tetragonal Sn2Ni4Ca [#140] by r²SCAN -> mean atoms-in-molecules (AIM) charge on Ca 1.39 e, mean atoms-in-molecules (AIM) charge on Ni -0.40 e, mean atoms-in-molecules (AIM) charge on Sn 0.11 e
orthorhombic Ir4WV3 [#65] by r²SCAN -> elastic tensor component C11 456 GPa, elastic tensor component C12 237 GPa, elastic tensor component C13 244 GPa, elastic tensor component C22 429 GPa, elastic tensor component C23 255 GPa, elastic tensor component C33 398 GPa
orthorhombic Ag2SrGeSe4 [#23] by r2SCAN+rVV10 -> mean atoms-in-molecules (AIM) charge on Ag 0.29 e, mean atoms-in-molecules (AIM) charge on Sr 1.56 e, mean atoms-in-molecules (AIM) charge on Ge 1.03 e, mean atoms-in-molecules (AIM) charge on Se -0.80 e
VCoPd6 [P4/mmm] by r²SCAN -> density of states at the Fermi energy 1.02 per eV per atom